Calculated properties

NaS3Th2 [P-3m1] by r²SCAN → ΔE_f -2.00 eV atom⁻¹
N6ScV6YZr4 [Pmm2] by r²SCAN → ΔE_f -1.32 eV atom⁻¹